Simulation summary

| compound | space group | system | theory | result |
|---|---|---|---|---|
| Ba1 La1 Te2 | R$\bar{3}$m, #166 | (11$\bar{2}$0) face, 4.6 Å thick | DFT-PBEsol | E$_{vac}$ − E$_F$ 2.55 eV |
| Al1 As1 Ca2 Ge1 | P2$_1$/m, #11 | - | SevenNet-0 (machine-learned potential) | K$_0$ 46 GPa |
| Ba1 F12 Mn2 Sr1 | R$\bar{3}$m, #166 | - | SOGGA11 | maximum local spin moment 2.669 μB |
| BaSrPt2Te2 | Imm2 | - | WC | calculated VBM–CBM gap 0.00 eV |
| Au2 Cs2 S4 Sn1 | Fddd, #70 | neutral hydrogen at an interstitial site, 36-atom cell, chemical potentials of the pure elements | DFT (r2SCAN) | ΔE$_f$ 1.07 eV |
| Co1 Cr1 Mg1 S4 | Imma, #74 | substitutional niobium impurity at the chromium site, 1-in-4 replacement | DFT (r2SCAN) | calculated largest gap near E$_F$ 0.234 eV; calculated E$_{LUMO}$ − E$_{HOMO}$ 0.000 eV |
| Al2 As5 B1 In2 | Cm, #8 | - | hybrid DFT (HSE06) | density ρ 4.899 g/cm3; mean nearest-neighbour distance 2.346 Å; length of lattice vector a 13.13 Å; b-axis length 3.971 Å; cell length c 9.870 Å; conventional-cell β 118.2 deg |
| Al1 Ba1 In1 Pd2 | P4/nmm, #129 | (100) face, 9.1 Å thick | WC | calculated VBM–CBM gap 0.00 eV |